DFT results

| Formula | Space group | System | Theory | Remark | Result | expt. |
|---|---|---|---|---|---|---|
| Al3InLa6Se14 | P3, #143 | - | r2SCAN | - | ρ 5.51 g/cm³; formation energy with respect to competing phases 63 meV/atom; E_coh per atom 4.78 eV per atom | - |
| In2SnSe | I-42d | - | the study of doping limits (r2SCAN+rVV10, against HSE06's band edges) | - | p-type doping limit relative to the valence band maximum 0.12 eV | - |
| Cs3ErAs2 | Ia-3 | - | r2SCAN | - | rigidity modulus 11 GPa; Young's modulus 28 GPa | - |
| VAl2CuN4 | I-42m, #121 | (102) facet | r2SCAN | - | specific surface energy 2.31 J/m2 | - |
| Mn6Zn2Sb16O33 | P1, #1 | - | r2SCAN+U | - | ρ 5.36 g/cm³; formation energy with respect to competing phases 31 meV/atom | - |
| TiSi2N4 | P6_3/mmc, #194 | - | r2SCAN | - | magnetic moment per atom 0.00 Bohr magnetons per atom | - |
| In4Zn9Mg3Li4S20 | P1, #1 | - | r2SCAN+rVV10 | - | rigidity modulus 24 GPa; Young's modulus 64 GPa | - |
| AuFeSe2 | Pna2_1, #33 | - | r2SCAN | - | rigidity modulus 11 GPa; Young's modulus 29 GPa | - |
| Ti2O3 | Cc | - | r2SCAN+U | - | bulk modulus B0 127 GPa | Ti2O3 (R-3c): bulk modulus = 208 GPa |
| SnPt6Te | I4mm, #107 | - | r2SCAN | - | ρ 16.67 g/cm³; formation energy with respect to competing phases 97 meV/atom; E_coh per atom 5.15 eV per atom; total DOS at the Fermi energy 0.72 per eV per atom | - |
| AlNdSrGeO6 | P4_2/m, #84 | Ru at an interstitial site | the study of a defect (r2SCAN, against HSE06's band edges) | - | energy of formation of the defect with the Fermi energy at the gap centre, in the growth limit that favours it 8.11 eV; ruthenium interstitial defect formation energy relative to the pure element, with the Fermi level at midgap 8.11 eV | - |
| Al2Pt5Er | I4/mmm, #139 | - | r2SCAN | 4f moments left out | magnetic moment per atom 0.00 Bohr magnetons per atom | - |
| TiPb3O6 | Cmc2_1, #36 | - | r2SCAN+rVV10 | - | E_f -1.76 eV per atom | - |
| SF8 | P-1, #2 | - | G0W0 with the Bethe-Salpeter equation (from r2SCAN) | - | calculated optical bandgap at the G0W0/BSE level 3.77 eV; G0W0-BSE energy of the first direct exciton 3.77 eV; calculated Eb of the optical-gap exciton 8.19 eV | - |
| Li2BeO2 | I-42d | - | r2SCAN | - | cell volume per atom 7.7 A^3/atom | - |
| Ir5ScAs | P4/mmm, #123 | (001) facet | r2SCAN | - | work function 5.20 eV | - |